DFT results

We ran r2SCAN+D3(BJ)-ATM+SOC on ordered Ta2Ga0.5In0.5C (P-6m2, #187) and found that its density of states within about 0.2 eV of the Fermi level is 0.402 states/eV per atom.
When Sb2SO6 (C2/c) (-2.25% biaxial strain in the (010) plane) is calculated with r2SCAN (remark: without LO-TO splitting), the top optical phonon is 1171 cm-1.